We ran r²SCAN on Sr3PbO4 in #42 and found that its CBM effective mass is 1.03 mₑ.
When Zn2SeBr2 in #36 is calculated with r²SCAN, the CBM effective mass is 0.25 mₑ.